According to r²SCAN+rVV10, Ba5BiO7 (C2/m) has a magnetic moment of 0.0 Bohr magnetons per atom. According to r²SCAN+rVV10, TiOF (P4/mmm) (remark: the magnetic order is undecided) has a magnetic moment of 0.0 Bohr magnetons per atom. At the DFT (r2SCAN) level, ThPd3 (Pm-3m) shows a magnetic moment of 0.0 Bohr magnetons per atom. At the DFT (r2SCAN) level, Hf4N3 (R3m) shows a magnetic moment of 0.1 Bohr magnetons per atom. At the hybrid DFT (HSE06) level, CrRhO3 (R-3) shows a magnetic moment of 0.0 Bohr magnetons per atom. At the DFT (r2SCAN) level, Tl10Sr9O14 (C2/m) shows a magnetic moment of 0.0 Bohr magnetons per atom. At the HSEsol level, Si6O11S2 (C2) shows a magnetic moment of 0.0 Bohr magnetons per atom. At the rev-vdW-DF2 level, rock-salt SnTe shows a magnetic moment of 0.0 Bohr magnetons per atom. At the DFT (r2SCAN) level, scheelite HfGeO4 shows a magnetic moment of 0.0 Bohr magnetons per atom. At the r²SCAN+rVV10 level, Zr3Te7 (Pmmn) shows a magnetic moment of 0.0 Bohr magnetons per atom. According to DFT (r2SCAN), Ba4Nb3F23 (Cc) has a magnetic moment of 0.0 Bohr magnetons per atom. At the r²SCAN+rVV10 level, Zr2Ge2SiTe (Cmcm) shows a magnetic moment of 0.0 Bohr magnetons per atom. According to HSEsol, Ag2AlBO4 (I-4) has a magnetic moment of 0.0 Bohr magnetons per atom. According to DFT (r2SCAN), Hf2Bi (P4/nmm) has a magnetic moment of 0.0 Bohr magnetons per atom. At the DFT (r2SCAN) level, NaHf5Ti2Si7Te7 (Cc) shows a magnetic moment of 0.0 Bohr magnetons per atom. According to DFT (r2SCAN), Zr4SnB2N2 (P3m1) has a magnetic moment of 0.0 Bohr magnetons per atom. According to r²SCAN+rVV10, Mg12Zn3MoTe16 (I-42m) (remark: the magnetic order is undecided) has a magnetic moment of 0.1 Bohr magnetons per atom. According to HSEsol, K7La5H2O10 (C2/m) has a magnetic moment of 0.0 Bohr magnetons per atom. At the DFT (r2SCAN) level, Sr5Rh6Ga6 (Im-3m) shows a magnetic moment of 0.0 Bohr magnetons per atom. At the DFT (r2SCAN) level, SnB4O7 (Pmn21) shows a magnetic moment of 0.0 Bohr magnetons per atom. At the DFT (r2SCAN) level, NbV4O4 (C2/m) shows a magnetic moment of 0.0 Bohr magnetons per atom. According to DFT (r2SCAN), CsBaSr2Ge4 (Pmmn) has a magnetic moment of 0.0 Bohr magnetons per atom. At the DFT (r2SCAN) level, Fe2PtB (Cmcm) shows a magnetic moment of 0.1 Bohr magnetons per atom. According to r²SCAN+rVV10, Bi2SbTe3 (P-3m1) has a magnetic moment of 0.0 Bohr magnetons per atom.